Computed values

Task: estimate the r2SCAN result for Mo at the Σ9 symmetric tilt GB in fcc Rh with boundary plane (114) and tilt axis [1-10] (solute coverage of 0.82 nm⁻²) (remark: this method missed its lab check).
Answer: segregation energy at the most stable site, relative to the most stable site in bulk Rh (negative = bound) -0.22 eV